Calculated properties

* Ge3HfTi2O9 (P4mm): RPBE electron band mass 1.26 m_0
* Nb5Al2C3 (R-3m): r2SCAN meta-GGA volume 13.9 Å³ per atom
* FeAu2Ni (P4/mmm): PET-OMat-S (machine-learned potential) (remark: not the ground state) volume 14.8 Å³ per atom
* MgZn2Te3 (P3m1), +0.8% biaxial strain in the (11-20) plane: r2SCAN meta-GGA computed lowest direct bandgap 1.760 eV
* ordered PbZr0.5Ti0.5O3 (P4mm), -1.5% biaxial strain in the (001) plane: DFT-LDA computed band gap 2.27 eV
* Na9Sn4 (Cmcm), +3% biaxial strain in the (001) plane: PET-MAD-S 1.6 (machine-learned potential) strain energy 8.019 meV per atom, average of the two in-plane principal stresses (tension taken as positive) 1.450 GPa
* ordered GeS0.5Se1.5 (C2): DFT (PBE) lowest zone-center optical phonon frequency (negative if imaginary) 47.95 cm^-1, orientationally averaged electronic relative permittivity εr,∞ 6.764, directionally averaged long-wavelength refractive index 2.601
* Zr2WMoS8 (P3m1), +1.5% uniaxial strain along [1-100]: GFN1-xTB (tight binding) (remark: doubtful: it relaxed to a cell whose proportions differ from the given one's by over 8%) volume 19.4 Å³ per atom
* hcp molybdenum: DFT (PBEsol) D(E) averaged from about 0.2 eV below to about 0.2 eV above EF 1.301 states/eV per atom
* Al6P2NAs3 (P31m): MACE-MPA-0 (machine-learned potential) C44 32.33 GPa, Poisson's ratio (Hill) 0.328, calculated Vickers hardness (empirical relation) 5.082 GPa, longitudinal sound velocity vl (polycrystalline) 6.352 km s⁻¹, polycrystalline transverse sound velocity 3.216 km s⁻¹, θD from elastic constants 397.6 K
* ordered SnS1.25Se0.75 (Pm), Pm order with 46% unlike pairs: MACE-MPA-0+D3(BJ) (machine-learned potential) volume 23.4 Å³ per atom
* SnS2, sheet, +0.75% biaxial strain in its plane: DFT (PBEsol) VBM depth below vacuum 6.79 eV